First-principles data

Q: What does DD-RSH-CAM give for a vacant iodine site in orthorhombic Ra2B5O9I (Pnn2, no. 34) (site 2b at 0 0.5 -0.13)?
A: The (0/+) donor level above the valence band is 4.45 eV, the donor ionization energy (0/+) is 2.39 eV, the acceptor ionization energy (−/0) is 6.12 eV and the (−/0) acceptor level below the conduction band is 0.72 eV.

Task: estimate the DFT (r2SCAN) result for the (010) face of triclinic CuSeO3 (P-1, no. 2) (O-terminated, with O and Cu beneath).
Answer: Δz of surface O (positive away from the slab center) -0.03 Å

Q: What does r2SCAN with HSE06 band edges give for fluorine substituting for oxygen in monoclinic Ge(SeO3)2 (P21/c, no. 14) (site 4e at 0.29 0.71 0.59)?
A: The E_ZPL (electron capture, initial charge +1) is 3.14 eV, the d_FC (electron capture, initial charge state +1) is 2.12 eV, the mean phonon energy of the q → q − 1 electron-capture transition with q = +1 is 49 meV, the lower bound on the electron–phonon coupling strength (Huang–Rhys S) for electron capture at defect charge +1 is 43.3, the classical activation energy for non-radiative electron capture by a centre of charge +1 is 0.12 eV and the peak emission energy E_em for electron capture at charge +1 (if radiative) is 1.02 eV.

Task: estimate the DFT (r2SCAN) result for the (112) face of tetragonal BaGa4 (I4/mmm, no. 139) (Ga-terminated, with BaGa2 beneath).
Answer: direction-averaged surface stress (tensile positive) 1.7 N/m

Q: What does DFT (r2SCAN) give for the (110) face of monoclinic GdY15O24 (C2, no. 5) (YO2-terminated, with Y2O2, YO2 and Y beneath, from the bulk band edges)?
A: The EA is 0.7 eV.

Task: estimate the r2SCAN with HSE06 band edges result for a vacant sulfur site in CuAu-ordered CuAlS2 (in the growth that favours it most).
Answer: defect formation energy at mid-gap 2.22 eV

Q: What does r2SCAN with HSE06 band edges give for fluorine substituting for oxygen in orthorhombic TlAlSiO4 (Pnma, no. 62) (site 4c at 0.01 0.25 0.56, in the growth that favours it most) (remark: further charges may be stable)?
A: The formation energy (charge +1, Fermi level at VBM) is -2.15 eV and the formation energy (charge -1, Fermi level at VBM) is 7.36 eV.

Task: estimate the hybrid DFT (HSE06) result for the (100) surface of V4SiSe4S4 (F-43m) (ending in 2 Se over 2 S, from the bulk band edges).
Answer: EA 4.5 eV

Q: What does r2SCAN with HSE06 band edges give for a vacant iron site in tetragonal FeGa3 (P42/mnm, no. 136) (in the growth that favours it most) (remark: further charges may be stable)?
A: The defect formation energy at mid-gap is 1.46 eV.

Q: What does DFT (r2SCAN) give for the (12-1) surface of MgZr6N (P-1) (ending in Zr over MgZr4N)?
A: The work function Φ is 3.9 eV.

Q: What does hybrid DFT (HSE06) give for rhombohedral SbI3 (R-3, no. 148)?
A: The theoretical monolayer energy gap is 2.79 eV.

Task: estimate the r2SCAN+rVV10 result for B1 PbSe.
Answer: Fermi-level density of states g(E_F) in the presence of SOC 0.00 per eV per atom

Q: What does DFT (r2SCAN) give for the (011) surface of Ta2NbW3Mo6 (Immm) (ending in half a plane of Nb over Mo)?
A: The γ_surf is 3.5 J/m².

Q: What does r2SCAN+U+rVV10 give for monoclinic MnV2Br6 (C2/m, no. 12)?
A: The atomic volume is 26 Å^3/atom.

Q: What does r2SCAN with HSE06 band edges give for Mg on Na's site in K5Na3Mo4O16 (P1) (site 1a at 0.7 0.36 0.08) (remark: further charges may be stable)?
A: The ZPL energy for hole capture by the 0 charge state is 4.12 eV, the reorganization energy for hole capture by the q = 0 defect is 1.19 eV, the avg. phonon energy (h⁺ capture at q = 0) is 76 meV, the lower bound on the Huang–Rhys factor S for hole capture in charge state 0 is 15.8, the classical barrier for nonradiative hole capture in charge state 0 is 1.80 eV and the emission peak energy for radiative hole capture in charge state 0 is 2.93 eV.

Q: What does DFT (r2SCAN) give for the (301) face of tetragonal Mg8Ga (I4/mmm, no. 139) (Mg8Ga-terminated, with Mg8Ga beneath)?
A: The direction-averaged surface stress (tensile positive) is 1.2 N/m.

Task: estimate the r2SCAN with HSE06 band edges result for Y vacancy in SrY2O4 (Fd-3m).
Answer: E_ZPL (electron capture, initial charge -2) 3.39 eV, d_FC (electron capture, initial charge state -2) 1.11 eV, mean phonon energy of the q → q − 1 electron-capture transition with q = -2 42 meV, lower bound on the electron–phonon coupling strength (Huang–Rhys S) for electron capture at defect charge -2 26.3, classical activation energy for non-radiative electron capture by a centre of charge -2 1.17 eV and peak emission energy E_em for electron capture at charge -2 (if radiative) 2.28 eV

Q: What does r2SCAN with HSE06 band edges give for bromine substituting for selenium in monoclinic CuAuSe4 (P21/m, no. 11) (site 2e at 0.65 0.25 0.07, in the growth that favours it most) (remark: further charges may be stable)?
A: The formation energy (charge +1, Fermi level at VBM) is 1.02 eV and the formation energy (charge 0, Fermi level at VBM) is 1.49 eV.

Q: What does DFT (r2SCAN) give for the (0001) face of rhombohedral Ba2SrWO6 (R-3, no. 148) (terminated by a half layer of Sr, with Ba beneath, from the bulk band edges)?
A: The VBM depth below vacuum is 3.4 eV.

Task: estimate the DFT (r2SCAN) result for the (111) face of cubic Nb3Te (Pm-3n, no. 223) (terminated by a half layer of Te, with 3 Nb beneath).
Answer: Δz of surface Te (positive away from the slab center) -0.01 Å

Q: What does DFT (r2SCAN) give for the (010) face of orthorhombic Ba4Sn3O10 (Cmce, no. 64) (O-terminated, with Ba and Sn beneath)?
A: The γ_surf is 0.7 J/m².

Task: estimate the r2SCAN with HSE06 band edges result for Al on S's site in BaAl4S7 (Pmn21) (site 4b at 0.25 0.17 0.03) (remark: further charges may be stable).
Answer: (2−/−) double acceptor level above the valence band 3.48 eV, (2−/−) double acceptor level below the conduction band 0.67 eV, (3−/2−) triple acceptor level above the valence band 3.56 eV and (3−/2−) triple acceptor level below the conduction band 0.59 eV

Q: What does DFT (r2SCAN) give for the (110) face of cubic Ni2AlO4 (Fd-3m, no. 227) (terminated by a half layer of NiO2, with NiAlO2 beneath)?
A: The Δz of surface O (positive away from the slab center) is -0.16 Å and the Δz of surface Ni (positive away from the slab center) is -0.17 Å.

Task: estimate the r2SCAN with HSE06 band edges result for Se on Ga's site in ZnGa2Se4 (P-42m).
Answer: unpaired electron number in the q = +1 state 0.00, unpaired electron number in the q = 0 state 1 and unpaired electron number in the q = -1 state 0.00

Task: estimate the hybrid DFT (HSE06) result for the (110) face of monoclinic Mg2Nb2O7 (C2/m, no. 12) (O-terminated, with O and Mg beneath, from the bulk band edges).
Answer: EA 3.8 eV

Task: estimate the r2SCAN with HSE06 band edges result for lithium substituting for calcium in triclinic CaMgP2O7 (P-1, no. 2) (remark: further charges may be stable).
Answer: unpaired electron number in the q = 0 state 1 and unpaired electron number in the q = -1 state 0.00

Task: estimate the r2SCAN with HSE06 band edges result for fluorine substituting for oxygen in trigonal AlGeO3 (P-31m, no. 162) (in the growth that favours it most) (remark: further charges may be stable).
Answer: formation energy (charge +1, Fermi level at VBM) -1.08 eV, formation energy (charge 0, Fermi level at VBM) 2.23 eV and formation energy (charge -1, Fermi level at VBM) 5.52 eV

Task: estimate the hybrid DFT (HSE06) result for a random alloy of Mo0.256W0.744S2 (R3m).
Answer: theoretical SOC-corrected band gap 1.52 eV, theoretical minimum of E_c(k) − E_v(k) over the k-points evaluated 2.23 eV and theoretical band-gap bowing 0.15 eV

Task: estimate the DFT (r2SCAN) result for the (100) face of monoclinic Cs2Na3TlO4 (P21/c, no. 14) (Na-terminated, with Na and 2 Cs beneath, from the bulk band edges).
Answer: EA 1.3 eV

Q: What does r2SCAN+rVV10 with HSE06 band edges give for Se on S's site in Bi2Se2S (Pnma) (in the growth that favours it most) (remark: further charges may be stable)?
A: The formation energy (charge +2, Fermi level at VBM) is -0.45 eV and the formation energy (charge 0, Fermi level at VBM) is 0.03 eV.

Task: estimate the RPA+ on HSE06's orbitals result for germanium vacancy (Va_Ge) diffusion in rutile GeO2 (q=-4) (remark: not checked against measurements).
Answer: hopping barrier ΔE_m for the second-shortest site-to-site jump (3.43 Å) 3.07 eV

Task: estimate the r2SCAN+rVV10 result for Mn as a dilute alloying solute in cubic CaAuBi (remark: it replaces Ca).
Answer: volume difference relative to the pure host -10.4 Å³ per solute atom and solute magnetic moment 4.4 Bohr magnetons